Simulation summary

Ta2TiV2N5 (P3m1) by r2SCAN meta-GGA -> bulk resistivity at room temperature 42.0 μΩ-cm
SrPtAs (P63/mmc) by DFT (PBEsol) -> bulk resistivity at room temperature 51.9 μΩ-cm
monoclinic CaZnAl (C2/m) by DFT (PBEsol) -> bulk resistivity at room temperature 24.3 μΩ-cm
YCuZn (C2/m) by r2SCAN meta-GGA -> bulk resistivity at room temperature 35.0 μΩ-cm
cubic TiRu$_{3}$B (Pm-3m) by DFT (PBEsol) -> bulk resistivity at room temperature 16.0 μΩ-cm
hexagonal ZrAgSn (P6$_{3}$mc) by r2SCAN meta-GGA -> bulk resistivity at room temperature 54.6 μΩ-cm
trigonal TaVN (P-3m1) by DFT (PBEsol) -> bulk resistivity at room temperature 21.1 μΩ-cm
orthorhombic CaNiPd (Imma) by DFT (PBEsol) -> bulk resistivity at room temperature 20.8 μΩ-cm
tetragonal LaSi$_{2}$Al$_{2}$ (I4/mmm) by DFT (PBEsol) -> bulk resistivity at room temperature 22.7 μΩ-cm
orthorhombic ZrNbB$_{4}$ (Immm) by DFT (PBEsol) -> bulk resistivity at room temperature 6.7 μΩ-cm
cubic Ru$_{2}$Si (Fm-3m) by DFT (PBEsol) -> bulk resistivity at room temperature 20.2 μΩ-cm
rhombohedral Zr$_{2}$InN (R3m) by DFT (PBEsol) -> bulk resistivity at room temperature 29.6 μΩ-cm
Ti4WZn3 (P4/mmm) by DFT (PBEsol) -> bulk resistivity at room temperature 37.4 μΩ-cm
rhombohedral ZrCoGe$_{2}$Si$_{2}$ (R3m) by r2SCAN meta-GGA -> bulk resistivity at room temperature 20.0 μΩ-cm
hexagonal Ti$_{2}$CN (P6$_{3}$/mmc) by DFT (PBEsol) -> bulk resistivity at room temperature 28.9 μΩ-cm
monoclinic Ti$_{2}$TaWC$_{4}$ (P2/m) by DFT (PBEsol) -> bulk resistivity at room temperature 26.4 μΩ-cm